Calculated properties

With rev-vdW-DF2, we obtain for ZnEt2 adsorbed on Mo(110), with half a layer of O in threefold hollows (2×1) (coverage 0.89 per nm², reacted: split into ZnC2H5 (on Mo) and C2H5 (on Mo), 1 Zn-C bond opened) (remark: not checked against measurements; other products may be lower) a reaction energy for chemisorption from the gas, with reaction at the surface (negative = exothermic) of -1.66 eV.